{"compound": "tantalum monocarbide (TaC)", "space_group": "Fm-3m", "system": "Ru diffusion via vacancies, on C's site, paired with a vacancy of C", "method": "RPBE on r2SCAN geometries", "remark": "the same calculation in r2SCAN missed its lab check", "activation energy of diffusion at a fixed vacancy concentration [eV]": 2.40}
{"compound": "CuAu-ordered GaAlAs2", "space_group": "P-4m2", "system": "Bi on Ga's site, an ordered alloy", "method": "r2SCAN with HSE06 band edges", "remark": "spin-orbit coupling matters here, and is left out; a charge may not be stable", "(+1/+2) CTL above the VBM [eV]": 0.30, "(+1/+2) CTL below the CBM [eV]": 1.55}
{"compound": "reaction Al(CH3CH(CH2)CH3)3Cl* + TiCl3* → Al(CH3CH(CH2)CH3)2Cl* + Ti(CH3CH(CH2)CH3)Cl3* on Al-terminated γ-TiAl(110)", "method": "RPBE//rev-vdW-DF2", "remark": "this method puts whole depositions too far uphill; may include the slab's own magnetism", "reaction energy E_rxn, non-interacting separate adsorbates [eV]": -0.24}
{"compound": "3C-SiC (space group F-43m) doped with 1.8×10²¹ cm⁻³ As occupying 3.7% of the C sites", "system": "periodic array of neutral dopants, at the undoped r2SCAN lattice, no spin-orbit coupling", "method": "HSE06 on r2SCAN geometries", "remark": "not checked against measurements", "Fermi energy referenced to the CBM (RBA, dopant-free host, same electron density) [eV]": 0.728, "g(EF) of the undoped host in the rigid-band model at equal electron concentration [per eV per cm³]": 4.2e+21}
{"compound": "isolated neutral P–Os atom pair", "system": "lowest electronic state found, classical scattering by the repulsive part of the potential, by centre-of-mass energy", "method": "scalar-relativistic CCSD(T)", "remark": "not checked against measurements", "transport cross-section σtr at E = 100 eV [Å²]": 3.93, "transport cross-section σtr at E = 300 eV [Å²]": 2.49}
{"compound": "amorphous Ta2O5 with 4.7 OH/nm²", "system": "reaction O-[C5H13O2Si]* + Hf(NMe2)4 → O-Hf(NMe2)3* + [C5H13O2Si]NMe2 (Hf(NMe2)4 = tetrakis(dimethylamido)hafnium) at a full inhibitor layer of trimethoxy(propyl)silane (bound by Si(nPr)(OMe)3 + H* → SiC5H13O2* + CH4O; 1.6 per nm²), 1.27 nm² cell", "method": "optB88-vdW//r2SCAN+rVV10", "remark": "not checked against measurements; an unconfirmed saddle; one patch of a glass that a learned potential made; the slab has a lower form", "ETS − E(separated reactants) [eV]": 0.63, "reaction barrier from the adsorbed state [eV]": 1.82}
{"compound": "gas-phase reaction Al(N(CH3)2)2(MeCp) → AlH(N(CH3)2)(MeCp) + CH3NCH2", "method": "CCSD(T)//PBE0-D3(BJ)", "remark": "the same calculation in ωB97M-V missed its lab check on main-group barriers", "transition-state enthalpy relative to reactants at 298 K, one step [kJ mol⁻¹]": 178.6}
{"compound": "silicon (Si)", "space_group": "Fd-3m", "system": "interstitial sulfur atom at a pure-edge Lomer dislocation, Burgers vector 1/2⟨110⟩, line along ⟨110⟩, glide plane (001), core structure: 5/7 ring, one defect per 15.4 Å of line", "method": "dielectric-dependent r2SCAN hybrid on r2SCAN geometries", "remark": "the same calculation in r2SCAN missed its lab check; the crystal between the cell's cores is strongly sheared", "segregation energy to the dislocation for charge state 0, sign chosen so that positive means attraction [eV]": 2.92}
{"compound": "bare GaN (10-10) substrate", "system": "C atom (in C4H12NSi; bonded to 3 H and Si; one of 2 alike) of reacted SiMe3(NMe2) (split into C4H12NSi (on Ga and N) and CH3 (on Ga)), coverage 1.01 per nm²", "method": "PBEsol ΔSCF on r2SCAN+rVV10 geometries", "remark": "its lab check passed, but had no case like this; other products may be lower", "C 1s XPS binding energy referred to the vacuum level of the surface before adsorption and calibrated to a single measured peak [eV]": 289.41}
{"compound": "gaseous WCl5(NMe2)", "method": "PBE0-D3(BJ)", "shortest W-Cl bond in the coordination sphere of the central atom [Å]": 2.304, "largest W-Cl separation between central W and a ligand Cl [Å]": 2.319, "d(W-N), centre to ligand [Å]": 1.934, "intrinsic atomic orbital (IAO) charge of the central W atom [e]": 1.40, "Q_Bader of the central W [e]": 2.62}
{"compound": "the aqueous equilibrium [MoOF5(OH)]²⁻ + HF ⇌ [MoOF6]²⁻ + H2O", "method": "ωB97M-V/SMD//B3LYP-D4 with 12 explicit outer waters", "remark": "not checked against measurements, and ωB97M-V/SMD's mean absolute error on binding constants is 1.8 log units", "log K value for the reaction at 25 °C": 6.1, "standard Gibbs free energy of reaction at 25 °C [kJ mol⁻¹]": -34.6}
{"compound": "ordered Si0.5Ge0.5", "space_group": "F-43m", "system": "Ge knock-on, bonded to 4 Si, 144-atom cell at 0 K, kicked about 3° off [100], 52° from pointing at a bonded neighbour, on a line that passes 1.8 Å from the Si atom 4.2 Å ahead, one trajectory after a recoil of 17.2 eV", "method": "r2SCAN", "remark": "not checked against measurements", "excess energy of the relaxed damaged cell over the undamaged cell [eV]": 6.85}
{"compound": "4-layer MoS2 with AbA BcB AbA BaB stacking", "system": "sites lettered from the bottom, anions in capitals", "method": "LDA", "remark": "not checked against measurements", "unit-cell parameter frozen at the single-layer value [Å]": 3.120, "electrostatic potential step Δφ across the slab (vacuum above minus below) [mV]": -1.0, "vertical 2D polarization (up is positive) [pC/m]": -0.009}
{"compound": "CBr3⁺ formation from gas-phase CFBr3 (e⁻ + CFBr3 → CBr3⁺ + F + 2e⁻)", "method": "CCSD(T)//ωB97X-D3(BJ)", "thermochemical reaction threshold ΔE(0 K) [eV]": 12.23}
{"compound": "substitutional N on the O site in amorphous In-Zn-O (In:Zn = 5:1)", "system": "at an O site originally bonded to In at 2.04 Å, In at 2.11 Å, In at 2.15 Å, Fermi level at the conduction band minimum, against ½N2 and ½O2", "method": "r2SCAN", "remark": "a learned potential made the glass; not checked against measurements, and a related check on crystals missed; one site in one model", "energy required to form the defect in charge state -1 [eV]": 4.57}
{"compound": "inward diffusion of C at the Mo(110) surface", "system": "1.8 C atoms/nm², from its most stable site up to 2.15 Å deep to that 2.15 to 4.3 Å deep", "method": "BEEF-vdW + harmonic transition-state theory on rescaled rev-vdW-DF2 geometries and vibrations", "log₁₀(k/s⁻¹) at 200 °C": -8.5, "log₁₀(k/s⁻¹) at 300 °C": -4.8, "log₁₀(k/s⁻¹) at 400 °C": -2.1}